[PBE] WC-type NbN (P-6m2), (11-20) surface, 7.4 Å film: mean distance to the nearest neighbour = 2.144 Å, distance between the film's outermost nuclei = 5.721 Å, shortest distance between two atoms = 2.052 Å
[PBE] (001)-oriented ordered Hf0.5Zr0.5O2 surface (No. 14), 5.4 Å thin film: mean distance to the nearest neighbour = 1.972 Å, distance between the film's outermost nuclei = 4.287 Å, shortest distance between two atoms = 1.951 Å
[PBEsol] magnesium zinc oxide Mg2ZnO3 (No. 139), (001)-oriented surface, 19.0 Å thin film: mean distance to the nearest neighbour = 2.102 Å, distance between the film's outermost nuclei = 17.00 Å, shortest distance between two atoms = 2.073 Å
[PBEsol] (11-20)-oriented Ga3Al2As4Sb surface (No. 160), 6.1 Å thin film: mean distance to the nearest neighbour = 2.471 Å, distance between the film's outermost nuclei = 4.989 Å, shortest distance between two atoms = 2.430 Å